formula & space group & system & method & remark & result \\
\hline
Mg2SeS & P-4m2 & electrons & HSE06 + spin-orbit coupling & - & thermoelectric power at 900 K and a carrier density of 1e+18 cm⁻³ -468 uV/K; thermoelectric power at 900 K and a carrier density of 1e+19 cm⁻³ -274 uV/K; thermoelectric power at 900 K and a carrier density of 1e+20 cm⁻³ -117 uV/K \\
B4C & Cm & holes & HSE06 + spin-orbit coupling & - & thermoelectric power at 900 K and a carrier density of 1e+18 cm⁻³ 603 uV/K; thermoelectric power at 900 K and a carrier density of 1e+19 cm⁻³ 406 uV/K; thermoelectric power at 900 K and a carrier density of 1e+20 cm⁻³ 226 uV/K; thermoelectric power at 900 K and a carrier density of 1e+21 cm⁻³ 132 uV/K \\
Ba3ScTe5 & P63/mcm & electrons & r2SCAN + spin-orbit coupling & The undoped crystal's own electrons and holes change the coefficient by 10 μV/K or more up to 10²¹ per cm³ at 300 K, up to 10²¹ at 600 K and up to 10²¹ at 900 K, and the second set's often at heavier doping and lower temperature too. Those values, of which some even have their sign reversed, hang on the overlap, and on giving electrons and holes the same relaxation time. r2SCAN can close a real gap. HSE06 gives these bands no gap & thermoelectric power at 900 K and a carrier density of 1e+18 cm⁻³ 3 uV/K; thermoelectric power at 900 K and a carrier density of 1e+19 cm⁻³ 4 uV/K; thermoelectric power at 900 K and a carrier density of 1e+20 cm⁻³ 5 uV/K; thermoelectric power at 900 K and a carrier density of 1e+21 cm⁻³ 25 uV/K \\
defect chalcopyrite ZnGa$_2$Se$_4$ & - & conduction electrons & r2SCAN + spin-orbit coupling & - & thermoelectric power at 900 K and a carrier density of 1e+18 cm⁻³ -426 uV/K; thermoelectric power at 900 K and a carrier density of 1e+19 cm⁻³ -238 uV/K; thermoelectric power at 900 K and a carrier density of 1e+20 cm⁻³ -116 uV/K \\
Li$_2$SrTa$_2$O$_7$ & I4/mmm, tetragonal & p-type transport & r2SCAN + spin-orbit coupling & - & thermoelectric power at 900 K and a carrier density of 1e+18 cm⁻³ 841 uV/K; thermoelectric power at 900 K and a carrier density of 1e+19 cm⁻³ 643 uV/K; thermoelectric power at 900 K and a carrier density of 1e+20 cm⁻³ 445 uV/K; thermoelectric power at 900 K and a carrier density of 1e+21 cm⁻³ 252 uV/K \\
La2Al4O9 & Pbam & holes & HSE06 + spin-orbit coupling & The holes are so heavy that they may hop rather than move in bands, which the calculation assumes & thermoelectric power at 900 K and a carrier density of 1e+18 cm⁻³ 848 uV/K; thermoelectric power at 900 K and a carrier density of 1e+19 cm⁻³ 649 uV/K; thermoelectric power at 900 K and a carrier density of 1e+20 cm⁻³ 451 uV/K; thermoelectric power at 900 K and a carrier density of 1e+21 cm⁻³ 252 uV/K \\
Mg$_4$P$_6$N$_{12}$Te & I$\bar{4}$3m, cubic & conduction electrons & HSE06 + spin-orbit coupling & - & thermoelectric power at 900 K and a carrier density of 1e+18 cm⁻³ -636 uV/K; thermoelectric power at 900 K and a carrier density of 1e+19 cm⁻³ -440 uV/K; thermoelectric power at 900 K and a carrier density of 1e+20 cm⁻³ -258 uV/K; thermoelectric power at 900 K and a carrier density of 1e+21 cm⁻³ -122 uV/K \\
SnF3 & Fm-3m & electrons & r2SCAN + spin-orbit coupling & - & thermoelectric power at 900 K and a carrier density of 1e+18 cm⁻³ -673 uV/K; thermoelectric power at 900 K and a carrier density of 1e+19 cm⁻³ -475 uV/K; thermoelectric power at 900 K and a carrier density of 1e+20 cm⁻³ -280 uV/K; thermoelectric power at 900 K and a carrier density of 1e+21 cm⁻³ -110 uV/K \\